VFe<sub>2</sub>Pb<sub>3</sub> (space group Cmmm) by PBEsol => density of electronic states g(E) within roughly 0.4 eV on either side of the Fermi level 0.894 states/eV per atom, DOS spin polarization near E<sub>F</sub> 8.34 %, highest spin moment of any atom 2.141 Bohr magnetons
Fe<sub>7</sub>Co (space group Fm-3m) by PBEsol (remark: doubtful) => density of electronic states g(E) within roughly 0.4 eV on either side of the Fermi level 1.523 states/eV per atom, DOS spin polarization near E<sub>F</sub> 3.77 %, Hill shear modulus 120.1 GPa, E<sub>VRH</sub> 306.5 GPa, C<sub>11</sub> 287.5 GPa, C<sub>12</sub> 198.5 GPa
Fe2Co5Ni2Pd3 (space group C2/m) by HSE06 (remark: doubtful: the cells may be in different spin or electronic states, so their differences needn't come from the stated change) => density of electronic states g(E) within roughly 0.4 eV on either side of the Fermi level 0.373 states/eV per atom, DOS spin polarization near E<sub>F</sub> -46.90 %
TiNiSi (space group P-62m), gallium on the silicon site (next to 3 Ni and 6 Ti), 1 out of 9 by HSE06 => density of electronic states g(E) within roughly 0.4 eV on either side of the Fermi level 0.395 states/eV per atom